| Formula | Symmetry | Case | Method | Remark | Highest zone-center phonon [cm-1] |
|---|---|---|---|---|---|
| SnFBr | #12 | - | rVV10 | without LO-TO splitting | 266 |
| HfZrCo₂Zn | #44 | - | HSE12s | without LO-TO splitting | 258 |
| HfTiSi | P-62m | - | GGA-PBEsol | without LO-TO splitting | 444 |
| Sr₂MgBN₃ | #123 | - | vdW-DF3-opt2 | without LO-TO splitting | 1719 |
| TiSi₃C₄ | #156 | - | PET-OMAD-S (machine-learned potential) | without LO-TO splitting | 855 |
| HfGe₂ | #70 | lattice fixed to that of TiGe₂ | HSE | without LO-TO splitting | 302 |
| GaAl₂BN₄ | #121 | - | r²SCAN | without LO-TO splitting | 808 |
| TiPd₂Sn | #123 | - | GGA-PBEsol | without LO-TO splitting | 238 |
| ScIn₂N₃ | #36 | - | GGA-PBEsol | without LO-TO splitting | 620 |
| MoCr₇ | #139 | -1% isotropic strain within the (001) plane | MACE-MPA-0 (machine-learned potential) | without LO-TO splitting | 326 |
| CaGe | #63 | +3% (001) biaxial strain, out-of-plane dimension fixed | HSE | without LO-TO splitting | 211 |
| Al₄SiC₄ | #186 | uniaxial [11̄00] strain of +1% | PET-OMat-S+D3(BJ) (machine-learned potential) | without LO-TO splitting | 878 |
| AsSeCl | #12 | at 2 gigapascals | LDA | without LO-TO splitting | 292 |
| Sr4SbPBr2 | I-4m2 | at 4 GPa | GGA-PBEsol | without LO-TO splitting | 265 |
| Ga₄AsPSb₂ | #82 | - | LDA | without LO-TO splitting | 350 |
| CaIn₃ | #221 | - | GGA-PBEsol | without LO-TO splitting | 184 |